{"compound": "Ge2SSe3", "system": "two-dimensional (2D) nanosheet", "method": "LDA", "formation energy per atom [eV per atom]": -0.15}
{"compound": "manganese monotelluride", "space_group": "P63/mmc, no. 194", "system": "+2.25% [0001]/[1-100] shear strain", "method": "GGA-PBE", "magnetization M [μ_B/atom]": 0.00}
{"compound": "HfTiV2O8", "space_group": "Imm2", "system": "+0.8% biaxial strain in the (001) plane", "method": "LAK", "DOS within ~0.4 eV of EF [states/eV per atom]": 0.305, "spin polarisation of the electronic states near the Fermi level [%]": 99.98, "largest local spin magnetic moment μ_spin [μB]": 1.086}
{"compound": "Br3Cs2HfI3", "space_group": "R3m, no. 160", "method": "r²SCAN", "formation energy per atom [eV per atom]": -1.83}